W₂Si (space group I4/mcm) by GGA-PBEsol -> basal-plane ρ_e-ph at 300 K 29.23 μΩ cm, c-axis ρ_e-ph at 300 K 15.30 μΩ cm, electron-phonon coupling strength λ 0.555, electron mean free path (EMFP) at 300 K 4.503 nm
AlZnNi (space group P4₂/mmc) by r²SCAN -> basal-plane ρ_e-ph at 300 K 5.128 μΩ cm, c-axis ρ_e-ph at 300 K 9.686 μΩ cm, electron-phonon coupling strength λ 0.222, electron mean free path (EMFP) at 300 K 18.54 nm
Au₃Ta (space group P4/mmm) by GGA-PBEsol -> basal-plane ρ_e-ph at 300 K 9.148 μΩ cm, c-axis ρ_e-ph at 300 K 16.38 μΩ cm, electron-phonon coupling strength λ 0.366, electron mean free path (EMFP) at 300 K 9.293 nm
WVNb (space group P4/nmm) by r²SCAN -> basal-plane ρ_e-ph at 300 K 14.96 μΩ cm, c-axis ρ_e-ph at 300 K 38.05 μΩ cm, electron-phonon coupling strength λ 0.785, electron mean free path (EMFP) at 300 K 4.095 nm